DFT results

Ru(acac)(CO) adsorbed on Al/Ru-terminated RuAl(110), acac: acetylacetonate / RPBE//rev-vdW-DF2 (remark: the same calculation in rev-vdW-DF2 missed its lab check) / formation energy relative to Ru(s), CH4(g), H2O(g) and H2(g) 8.34 eV
NH2/NH-terminated β-Si3N4(0001) with 6.0 NH2 nm⁻² and 6.0 NH nm⁻², C atom (in a molecule with no bond to the surface; bonded to 2 H, N and C; one of 4 alike) of intact adsorbed Hf(NEtMe)4, areal coverage of 0.67 per square nanometer / r2SCAN ΔSCF on r2SCAN+rVV10 geometries (remark: its lab check passed, but had no case like this) / C 1s BE (vs. E_vac of the adsorbate-free surface, one-point calibration to experiment) 290.29 eV
F-43m AlSb host with cadmium incorporated at 3.12% of the aluminum lattice positions (5.4×10²⁰ cm⁻³), neutral dopants in a periodic supercell, lattice constants fixed at the undoped r2SCAN+rVV10 values, without SOC / LAK on r2SCAN geometries (remark: not checked against measurements) / doped-to-undoped band velocity ratio at the Fermi surface, corrected for supercell band folding 0.97 / spectral weight retained by the unfolded band at EF 79 % / relative Cd weight in the band's Fermi-surface states 3.8 % / site-projected band weight at the Fermi surface (replaced atom, before doping) 0.5 %
Si(001) with an overlayer of Si2N2O, Si atom (bonded to 1 O at 1.67 Å, 2 N at 1.73 to 1.77 Å and 1 Si at 2.36 Å; 1.3 Å from the defect's centre; 1.1 Å into the amorphous Si2N2O from the interface) at an O vacancy (charge 0; 0.5 Å into the amorphous Si2N2O from the interface) in a stack / HSE06 ΔSCF (remark: atoms' shifts narrowly missed their lab check; one small model of the interface; the frozen core made Si's shifts 12% too large in test molecules) / Si 2p core-level shift relative to the same atom in the defect-free structure -0.57 eV